Calculated properties

Q: What does PBEsol at r2SCAN's lattice give for B on Be's site next to Li on Be's site in wurtzite BeO (P63mc) (charge 0, Cs symmetry)?
A: The minimum B-O bond distance at the defect site is 1.456 Å and the average distance between the defect Li atom and 4 neighboring O atoms is 1.810 Å.